With GGA-PBEsol, we obtain for Sn substituting for Sb in Sc2SbSe in Pnma (1 in 8) a substitutional energy of 0.7 eV.
With r²SCAN, we obtain for a (100)-oriented surface of HfTaNb in I4mm (8.4 Å thick) a DOS within ~0.2 eV of EF of 1.187 states/eV per atom.
Calculations on a (10-10)-oriented surface of Sc3CoAl3Sn2 in P-62m (6.0 Å thick) with GGA-PBEsol yield a work function Φ of 4.0 eV.
Calculations on a (100)-oriented surface of RuRh3 in I4/mmm (5.7 Å thick) with r²SCAN yield a surface energy per unit area of 2.8 J m⁻².
Calculations on the I_i (q = 0) defect in InPb2I5 in Fmmm (periodic cell with 32 atoms) with r²SCAN yield a largest displacement of a host atom of 1.889 angstrom.
With GGA-PBEsol, we obtain for Ti2Ge in P4/nmm a computed energy gap of 0.0 eV.
Calculations on the V_Al (q = 0) defect (next to 4 As) in ordered Ga0.5Al0.5P0.25As0.75 in Amm2 (32 atoms per supercell, pure elements as reference) with GGA-PBEsol yield a defect formation energy of 3.6 eV.
Calculations on the Cl_S defect (site 1 of 3) in HfSnS3Te in P3m1 (site fraction 1/12) with optB88-vdW (remark: doubtful: it includes the strain energy of another functional's geometry) yield a substitutional energy of 0.2 eV.
Calculations on the V_Mo (q = 0) defect (site 1 of 3) in Mo7Cr in R-3m (chromium-rich, 32 atoms/cell) with r²SCAN (remark: doubtful) yield a defect formation energy of 3.1 eV.
With PET-OMAD-S+D3(BJ) (machine-learned potential), we obtain for CuCd2GaSe4 in Pmn21 a formation energy per atom of -0.4 eV/atom.
With OFR2, we obtain for Ba4Pt8As3P in C222 an average volume per atom of 27 Å³ per atom.
Calculations on a sheet of MoReSe4 in Pmmn (2 layers) with HISS yield a computed energy gap of 0.0 eV.
With MACE-MPA-0 (machine-learned potential), we obtain for the V_Ni (q = 0) defect (next to 8 Al, 5 Ni and 1 Pt) in PtNi3Al4 in I4/mmm (32 atoms per supercell, pure elements as reference) a defect formation energy of 1.0 eV.
Calculations on ordered Ba0.5Sr0.5CdHg in Imm2 with HSE (remark: doubtful: it includes the strain energy of another functional's geometry) yield an energy relative to the composition-weighted average of BaSrHg4 and BaSrCd4 in their F-43m forms of -15.39 meV atom⁻¹.
With TM, we obtain for S substituting for As in B4P2AsSb in P-4m2 (1 in 8) (remark: doubtful: it includes the strain energy of another functional's geometry) a substitutional energy of 1.0 eV.
Calculations on a (001)-oriented surface of LaCrS3 in Pnma (6.5 Å thick) with GGA-PBEsol yield an electron affinity χ of 4.0 eV.